Calculated properties

crystal	symmetry	functional	calculated band gap [eV]	expt.
Pt11HfS24	R-3	HSE06	1.22	-
PbPt2O6	P-31m	HSE06 with spin-orbit coupling	0.49	-
Ag2HgSiTeSe3	Cm	G0W0 with spin-orbit coupling	0.86	-
zinc blende ZnTe	-	an optimally tuned hybrid with spin-orbit coupling	2.32	band gap 2.3 eV (zincblende)